[DFT-PBE] cubic perovskite lanthanum aluminate, +3% [110] uniaxial strain, lateral dimensions fixed: CBM effective mass = 0.58 mₑ
[DFT-PBEsol] Sn3SSe2 (Cmmm): lattice parameter a = 5.888 Å, unit-cell edge length b = 17.68 Å, lattice constant c = 5.890 Å, crystallographic density D_x = 5.915 g/cc, mean nearest-neighbour distance = 2.919 Å, distance from selenium to the closest atom in its first coordination shell = 2.938 Å